DFT results

C₁₄H₁₀N₄O₄ in P1̄
functional: DFT-r2SCAN
remark: doubtful: it includes the strain energy of another functional's geometry
ΔHf: -0.23 eV atom⁻¹